With DFT-PBEsol, we obtain for MgAg2TiSe4 (I-4) a direction-averaged hole mass m_h (harmonic mean) of 0.892 m0, a G_H of 9.76 GPa, a VRH Young's modulus of 27.65 GPa, a C11 of 66.52 GPa and a C12 of 50.23 GPa.
With DFT (r2SCAN), we obtain for MgZnCdS₃ (P1, No. 1) a direction-averaged hole mass m_h (harmonic mean) of 0.505 m0, a G_H of 23.22 GPa, a VRH Young's modulus of 62.28 GPa, a polycrystalline Poisson's ratio ν (Hill average) of 0.341 and a longitudinal wave speed c_L in a polycrystal of 5.115 km s⁻¹.
With DFT (r2SCAN), we obtain for BaSrZnSeO₆ (F4̄3m, No. 216) (remark: doubtful) a direction-averaged hole mass m_h (harmonic mean) of 1.239 m0.
With DFT (LDA), we obtain for ordered Sc₀.₂₅In₀.₂₅Al₀.₅N (I4̄, No. 82) (remark: doubtful) a direction-averaged hole mass m_h (harmonic mean) of 1.544 m0.
With hybrid DFT (HSE06), we obtain for BaAu₂SiSe₄ (I222, No. 23) a direction-averaged hole mass m_h (harmonic mean) of 0.457 m0.
Calculations on Al4SnAs2Se (I-42m) with DFT-PBEsol yield a direction-averaged hole mass m_h (harmonic mean) of 0.348 m0, a G_H of 30.94 GPa, a VRH Young's modulus of 79.22 GPa, a C11 of 87.61 GPa, a C12 of 47.77 GPa and a C13 of 45.38 GPa.
With mBEEF, we obtain for LiPbP (P4/nmm, No. 129) a direction-averaged hole mass m_h (harmonic mean) of 0.156 m0.
Calculations on LiBa₂CuO₄ (P4/mmm, No. 123) with r2SCAN+rVV10 (remark: doubtful) yield a direction-averaged hole mass m_h (harmonic mean) of 1.155 m0.
With r2SCAN+SOC, we obtain for LaMoN₃ (Pmc2₁, No. 26) a direction-averaged hole mass m_h (harmonic mean) of 1.002 m0.
Calculations on GaVO4 (Fd-3m) with r2SCAN+D3(BJ)-ATM yield a direction-averaged hole mass m_h (harmonic mean) of 1.873 m0.
Calculations on Ca₂CdAsSb (Cmc2₁, No. 36) with DFT (LDA) yield a direction-averaged hole mass m_h (harmonic mean) of 0.287 m0.
Calculations on Al2AsSb (Pmm2) with DFT (r2SCAN) yield a direction-averaged hole mass m_h (harmonic mean) of 0.293 m0, a G_H of 37.85 GPa, a VRH Young's modulus of 94.91 GPa, a polycrystalline Poisson's ratio ν (Hill average) of 0.254 and a calculated Vickers hardness (empirical relation) of 5.716 GPa.
Calculations on Ag₂GaBSe₂S₂ (C2, No. 5) with mBEEF yield a direction-averaged hole mass m_h (harmonic mean) of 0.838 m0 and an Ag₂GaBS₄–Ag₂GaBSe₄ mixing energy (I4̄ endmembers as reference) of 1.577 meV per atom.
With r2SCAN-L, we obtain for Pb3HgSTe3 (Pm) a direction-averaged hole mass m_h (harmonic mean) of 0.341 m0.
With DFT (r2SCAN), we obtain for SrInGaSe₄ (I222, No. 23) a direction-averaged hole mass m_h (harmonic mean) of 0.770 m0, a maximum phonon frequency at Γ (simulation cell) of 265.5 cm-1 and a SrIn₂Se₄–SrGa₂Se₄ mixing energy (I422 endmembers as reference) of 2.828 meV per atom.
Calculations on In2Al3As3P2 (Imm2) with DFT-PBEsol yield a direction-averaged hole mass m_h (harmonic mean) of 0.204 m0, a G_H of 35.84 GPa, a VRH Young's modulus of 91.89 GPa, a polycrystalline Poisson's ratio ν (Hill average) of 0.282 and a calculated Vickers hardness (empirical relation) of 5.411 GPa.
Calculations on LiCuGa₂O₄ (P6̄m2, No. 187) with PBEsol+U yield a direction-averaged hole mass m_h (harmonic mean) of 3.028 m0.
Calculations on Li4SrSb2 (R-3m) with DFT (LDA) yield a direction-averaged hole mass m_h (harmonic mean) of 0.287 m0.
With HLE16, we obtain for SrYCuSe₃ (Cmcm, No. 63) a direction-averaged hole mass m_h (harmonic mean) of 0.738 m0.
With DFT (LDA), we obtain for SrOF (C2/m, No. 12) (remark: doubtful) a direction-averaged hole mass m_h (harmonic mean) of 6.728 m0.
Calculations on AgAlGeSe₂S₂ (C2, No. 5) with DFT (LDA) yield a direction-averaged hole mass m_h (harmonic mean) of 0.336 m0 and an AgAlGeSe₄–AgAlGeS₄ mixing energy (I4̄ endmembers as reference) of 3.598 meV per atom.
Calculations on Al5PAs4 (I-4m2) with DFT (r2SCAN) yield a direction-averaged hole mass m_h (harmonic mean) of 0.286 m0.
With DFT-PBEsol, we obtain for HHgOF (Pnma) a direction-averaged hole mass m_h (harmonic mean) of 1.386 m0.
With r2SCAN+D3(BJ), we obtain for CuAg₃Br₄ (P4̄3m, No. 215) a direction-averaged hole mass m_h (harmonic mean) of 0.924 m0.
With DFT (r2SCAN), we obtain for Ba₂H₂Br₃Cl (Pm, No. 6) (remark: doubtful) a direction-averaged hole mass m_h (harmonic mean) of 1.147 m0.
With WC, we obtain for Cs₂SeCl₄Br₂ (I4/mmm, No. 139) (remark: doubtful) a direction-averaged hole mass m_h (harmonic mean) of 1.182 m0.
With DFT (r2SCAN), we obtain for PbAg₂SiS₃Se (P1, No. 1) a direction-averaged hole mass m_h (harmonic mean) of 0.558 m0.
Calculations on ordered AuGaTe₀.₅Se₁.₅ (C2, No. 5) with DFT (r2SCAN) yield a direction-averaged hole mass m_h (harmonic mean) of 0.152 m0 and a maximum phonon frequency at Γ (simulation cell) of 236.7 cm-1.
Calculations on ordered MgCl₁.₅Br₀.₅ (Pmm2, No. 25) with rVV10 (remark: doubtful) yield a direction-averaged hole mass m_h (harmonic mean) of 1.791 m0.
Calculations on NaAgC₂ (P4/mmm, No. 123) with DFT (r2SCAN) yield a direction-averaged hole mass m_h (harmonic mean) of 0.894 m0.
Calculations on Pb₄GeSe₂Te₃ (R3m, No. 160) with DFT (LDA) (remark: doubtful) yield a direction-averaged hole mass m_h (harmonic mean) of 0.111 m0.
Calculations on AuCrO₂ (Cmcm, No. 63) with DFT (r2SCAN) yield a direction-averaged hole mass m_h (harmonic mean) of 0.752 m0, a G_H of 58.58 GPa, a VRH Young's modulus of 158.6 GPa, a maximum phonon frequency at Γ (simulation cell) of 678.7 cm-1, a maximum local spin moment of 2.562 Bohr magnetons and a polycrystalline Poisson's ratio ν (Hill average) of 0.354.